Calculated properties

Calculations on an unsupported 4-cation-layer Hf₀.₅Zr₀.₅O₂ (001) slab cleaved from the monoclinic P21/c phase (Hf planes alternating with Zr planes, no capping or adsorbates) with one-shot HSE06 on r2SCAN+rVV10 orbitals and geometries (remark: not checked against measurements; the k-mesh can miss a band edge) yield an electron affinity (from the bulk band edge, face with the higher vacuum level) of 2.97 eV and an electron affinity (from the bulk band edge, face with the lower vacuum level) of 2.92 eV.